Computed values

PET-MAD-S 1.6 (machine-learned potential) predicts that Ta4AuC2As [No. 187] ((0001) biaxial strain, ε = +1.6%) has an average volume per atom of 14.7 A^3/atom. GGA-PBEsol predicts that InGaAl3Sb5 [No. 160] (ordered R3m structure with 14% unlike-atom pairs) has an average volume per atom of 30.2 A^3/atom. rVV10 gives C16H4Br4N4 [No. 2] (remark: doubtful) an electron band mass of 3.09 m_0. r²SCAN predicts that BeCd5Te6 [P3m1] has a heat of formation of -0.49 eV/atom. GGA-PBEsol predicts that NbGaF3 [No. 221] has a heat of formation of -1.62 eV/atom. GGA-PBEsol predicts that monoclinic hafnium oxide [No. 14] ((001) biaxial strain, ε = -0.75%) has a frequency of the lowest Γ-point optical mode (negative values denote imaginary frequencies) of 109.6 1/cm, a relative permittivity ε_r (electronic contribution, averaged over directions) of 4.891 and a directionally averaged long-wavelength refractive index of 2.212. As measured, HfO2 (monoclinic, P21/c) has a refractive index of 1.88 (film, at 630 nm, sputtered 120 min, 410 nm thick, spectrophotometry). As measured, unstrained HfO2 (phase not stated) has an electronic permittivity of 4 (from refractive index squared). GGA-PBEsol gives Mn3Ga [No. 194] (under 4 GPa) (remark: not the ground state) a calculated bandgap of 0.00 eV. Measurements on Mn3Ga (tetragonal DO22, I4/mmm) at ambient pressure find a band gap of 0 eV (a metal, no gap). PET-OMat-S (machine-learned potential) predicts that Zn8S5Se2Te [No. 156] has a heat of formation of -0.72 eV/atom. GGA-PBEsol gives AgSc3As2Te2 [No. 115] an average volume per atom of 27.1 A^3/atom. r²SCAN predicts that In3GaTe2S2 [No. 22] has a unit-cell parameter a of 6.963 Å, a b-axis lattice constant of 11.43 Å, a c lattice constant of 11.68 Å, a crystallographic density D_x of 5.239 g/cm³, a mean distance to the closest neighbouring atom of 2.815 Å and a shortest Ga–X distance (X in the first shell) of 3.440 Å. r²SCAN predicts that Al2B3As3Sb2 [No. 44] has a longest center-to-vertex distance in the Al coordination polyhedron of 2.579 Å. HSE06+D3 gives C8H6Se2 [No. 14] (under 3 GPa) a calculated bandgap of 2.99 eV. GGA-PBEsol predicts that TaCo6Ti5 [No. 65] (under 10 GPa) has an average volume per atom of 12.3 A^3/atom. MS2 predicts that HgAsSb [No. 156] ((0001) biaxial strain, ε = +2%) has an average volume per atom of 24.5 A^3/atom. r2SCAN+D3(BJ) gives Mo3VS7Te [Pm] an average DOS within approximately ±0.4 eV of the Fermi level of 0.340 states/eV per atom. r²SCAN gives PbHg3SSe3 [No. 156] a calculated lowest direct band-gap energy E_dir of 0.318 eV. r²SCAN predicts that BaLiBi [No. 194] (shear strain of +5.4% between the [0001] and [1-100] directions) has a directionally averaged hole effective mass (harmonic mean) of 0.200 m_0, an E_strain of 7.599 meV per atom and a shear stress τ of 1.348 GPa. r²SCAN predicts that Zr4VN5 [No. 166] has a crystallographic density D_x of 7.075 g/cm³, a mean distance to the closest neighbouring atom of 2.236 Å, a unit-cell parameter a of 3.200 Å, a c lattice constant of 38.58 Å and an average nearest-neighbor distance at the 6-coordinate V site of 2.167 Å. GGA-PBEsol predicts that HfTiN [No. 129] (remark: without LO-TO splitting) has an ω_max(Γ) of 525 1/cm. optB88-vdW gives K2MgCl2I2 [No. 139] (under 0.5 GPa) an average volume per atom of 30.7 A^3/atom. GGA-PBEsol gives CsTlIn2Cl4 [P2/m] (on the lattice of RbTlIn2Cl4) a θ_D from the mean sound velocity of 126.4 K. r²SCAN gives ZrTeSe2 [No. 6] an average DOS within approximately ±0.2 eV of the Fermi level of 0.114 states/eV per atom. r²SCAN predicts that Re4CrSi3 [No. 140] has an average DOS within approximately ±0.4 eV of the Fermi level of 0.746 states/eV per atom. optB86b-vdW+U predicts that CrSiO3 [No. 51] (120° spiral spin structure) has a calculated bandgap of 2.35 eV. RPA@r2SCAN predicts that Hf3C2N [P-3m1] (remark: doubtful: it includes the strain energy of another functional's geometry) has a heat of formation of -1.37 eV/atom. GGA-PBEsol gives Co4PtNi4 [No. 139] an average DOS within approximately ±0.2 eV of the Fermi level of 0.959 states/eV per atom, a DOS spin polarization near E_F of -61.96 % and a maximum local spin moment of 1.678 μ_B. rVV10 gives Ca2FeO3Br [P4/nmm] (remark: not the ground state) a heat of formation of -2.38 eV/atom. MS-B86bl gives Mg3HfRh8 [No. 156] an average DOS within approximately ±0.4 eV of the Fermi level of 0.673 states/eV per atom. r²SCAN gives W2CoAg [No. 25] an average volume per atom of 14.6 A^3/atom. SOGGA predicts that Ag3BiSe4 [Pmm2] (remark: doubtful: it includes the strain energy of another functional's geometry) has an energy relative to the ordered I-42m structure of 33.45 meV per atom. r²SCAN gives Li7NbO6 [No. 146] ((11-20) biaxial strain, ε = +2%) a c lattice constant of 14.85 Å, a crystallographic density D_x of 3.013 g/cm³, a mean distance to the closest neighbouring atom of 1.921 Å, a shortest O–X distance (X in the first shell) of 1.849 Å, a longest center-to-vertex distance in the O coordination polyhedron of 2.107 Å and a (11-20) out-of-plane strain of -1.429 %. r²SCAN predicts that Rh2CoSe6 [No. 12] has an average DOS within approximately ±0.2 eV of the Fermi level of 0.274 states/eV per atom.